formula  symmetry  case  method  remark  result
(110)-oriented tetragonal InSr4Zn surface  P4/mmm, No. 123  film thickness 5.6 Å  r2SCAN meta-GGA  -  nearest-neighbor distance averaged over all atoms 3.288 angstrom; vertical distance between the film's topmost and bottommost nuclei 3.009 angstrom; closest atom–atom distance 3.194 angstrom
Zr3IrRhNiAl3  P3  neutral Al-on-Zr antisite, 27-atom cell  r2SCAN meta-GGA  -  average nearest-neighbor outward relaxation at the defect site -0.065 angstrom; max. displacement of host atoms 0.189 angstrom
BaSr3Au4Sn2  C2  -  PET-MAD-S 1.6 (machine-learned potential)  -  E_f -0.80 eV atom⁻¹
rhombohedral Pd5Sn  R32, No. 155  Au_Pd defect (next to 10 Pd and 2 Sn), on 1 of 20 sublattice sites  GGA-PBEsol  -  ΔE_sub 0.09 eV
(100)-oriented orthorhombic CoSiZr surface  Pnma, No. 62  film thickness 9.6 Å  HSE06 hybrid DFT  doubtful: it includes the strain energy of another functional's geometry  surface energy 2.40 J m⁻²
LaPdAuAg  R3m  (11-20) surface, 11.5 Å film  TM  -  average DOS within approximately ±0.2 eV of the Fermi level 0.475 states/eV per atom
rhombohedral Al3Ga2In2N7  R3m, No. 160  -  GGA-PBEsol  -  E_f -0.70 eV atom⁻¹
cubic Cu6O8Y  Fm-3m, No. 225  B_O defect, on 1 of 32 sublattice sites  r2SCAN+D3(BJ)  -  average DOS within approximately ±0.4 eV of the Fermi level 0.468 states/eV per atom